Simulation summary

Compound & Space group & System & Functional & Result \\
\hline
B3NP2 & #44 & +1.2% uniaxial strain parallel to [001] & r2SCAN & energy relative to the unstrained structure 1.668 meV atom⁻¹; uniaxial stress (+ tensile, − compressive) 4.863 GPa \\
BeZn3Te4 & #115 & (100) biaxial strain, ε = +1.2% & SevenNet-l3i5 (machine-learned potential) & energy relative to the unstrained structure 2.217 meV atom⁻¹; average in-plane stress (σxx + σyy)/2 (tensile > 0) 1.050 GPa \\
AlSb & P42/mnm & -1.5% uniaxial strain along [110] & LDA & energy relative to the unstrained structure 0.996 meV atom⁻¹; uniaxial stress (+ tensile, − compressive) -0.695 GPa \\
HfTi3Si2C6 & #156 & (0001) biaxial strain, ε = +1.5% & PET-OMat-S (machine-learned potential) & energy relative to the unstrained structure 5.225 meV atom⁻¹; average in-plane stress (σxx + σyy)/2 (tensile > 0) 4.270 GPa \\
wurtzite ZnS & #186 & -2.4% uniaxial strain parallel to [11-20] & r2SCAN & energy relative to the unstrained structure 3.534 meV atom⁻¹; uniaxial stress (+ tensile, − compressive) -2.386 GPa \\
Ga4PAs2Sb & #82 & -3% uniaxial strain parallel to [110] & PBEsol & energy relative to the unstrained structure 7.516 meV atom⁻¹; uniaxial stress (+ tensile, − compressive) -3.494 GPa \\
YTaAs & #139 & (001) biaxial strain, ε = +1.5% & HSEsol & energy relative to the unstrained structure 7.812 meV atom⁻¹; average in-plane stress (σxx + σyy)/2 (tensile > 0) 4.039 GPa \\
α-GeTe & R3m & +3.6% shear strain between [11-20] and [1-100] & LDA & energy relative to the unstrained structure 4.675 meV atom⁻¹; shearing stress 1.587 GPa \\
Rh4Bi4Se3S & #146 & [11-20] axis strained by +1.6%, remaining dimensions unchanged & PET-OMAD-S (machine-learned potential) & energy relative to the unstrained structure 2.920 meV atom⁻¹; uniaxial stress (+ tensile, − compressive) 2.838 GPa \\
CNH6F & #160 & (0001) biaxial strain, ε = +1.5% & r²SCAN+D3(BJ) & energy relative to the unstrained structure 0.536 meV atom⁻¹; average in-plane stress (σxx + σyy)/2 (tensile > 0) 0.725 GPa \\
ZnHfN2 & P3m1 & +4.5% uniaxial strain along [0001] & rMS-RPBEl & energy relative to the unstrained structure 24.44 meV atom⁻¹; uniaxial stress (+ tensile, − compressive) 13.83 GPa \\
BeCdGe2As4 & #82 & -1% uniaxial strain parallel to [001] & r2SCAN & energy relative to the unstrained structure 0.523 meV atom⁻¹; uniaxial stress (+ tensile, − compressive) -0.750 GPa \\
Ga2Se2Te & I41md & +1% uniaxial strain along [001] & PBEsol & energy relative to the unstrained structure 0.320 meV atom⁻¹; uniaxial stress (+ tensile, − compressive) 0.361 GPa \\
In2AlGaAs2Sb2 & #6 & (001) biaxial strain, ε = +3% & optB88-vdW & energy relative to the unstrained structure 14.53 meV atom⁻¹; average in-plane stress (σxx + σyy)/2 (tensile > 0) 2.539 GPa \\
MgCdO2 & #166 & (0001) plane strained biaxially by +2%, remaining dimensions unchanged & mBEEF & energy relative to the unstrained structure 8.731 meV atom⁻¹; average in-plane stress (σxx + σyy)/2 (tensile > 0) 6.294 GPa \\
GaAlPAs & #160 & -2% uniaxial strain parallel to [0001] & PET-MAD-S 1.6+D3(BJ) (machine-learned potential) & energy relative to the unstrained structure 3.722 meV atom⁻¹; uniaxial stress (+ tensile, − compressive) -2.833 GPa \\
ceria (CeO2) & Fm-3m & -4.5% biaxial strain in the (110) plane & revTPSS & energy relative to the unstrained structure 54.44 meV atom⁻¹; average in-plane stress (σxx + σyy)/2 (tensile > 0) -14.74 GPa \\
4H-SnS2 & - & (0001) biaxial strain, ε = +1% & rev-vdW-DF2 & energy relative to the unstrained structure 1.899 meV atom⁻¹; average in-plane stress (σxx + σyy)/2 (tensile > 0) 1.366 GPa \\
ZnAlAsSe & #160 & (0001) biaxial strain, ε = -0.5% & BEEF-vdW & energy relative to the unstrained structure 0.545 meV atom⁻¹; average in-plane stress (σxx + σyy)/2 (tensile > 0) -0.665 GPa \\
Ga2AlNP2 & #119 & +3% uniaxial strain parallel to [001] & PET-OMAD-S+D3(BJ) (machine-learned potential) & energy relative to the unstrained structure 4.078 meV atom⁻¹; uniaxial stress (+ tensile, − compressive) 2.835 GPa \\
FrCsAt2 & #123 & (001) biaxial strain, ε = -1.6% & optB86b-vdW & energy relative to the unstrained structure 2.182 meV atom⁻¹; average in-plane stress (σxx + σyy)/2 (tensile > 0) -0.425 GPa \\
quaternary Heusler MnCoNiSn & #216 & (001) biaxial strain, ε = +0.5% & MACE-MPA-0 (machine-learned potential) & energy relative to the unstrained structure 0.221 meV atom⁻¹; average in-plane stress (σxx + σyy)/2 (tensile > 0) 0.528 GPa \\
MgCu2In2S5 & #8 & (010) biaxial strain, ε = +1.5% & r2SCAN & energy relative to the unstrained structure 3.597 meV atom⁻¹; average in-plane stress (σxx + σyy)/2 (tensile > 0) 1.774 GPa \\
RbScGeCl6 & #149 & (10-10) plane strained biaxially by -2.25%, remaining dimensions unchanged & MACE-MPA-0 (machine-learned potential) & energy relative to the unstrained structure 3.192 meV atom⁻¹; average in-plane stress (σxx + σyy)/2 (tensile > 0) -0.729 GPa \\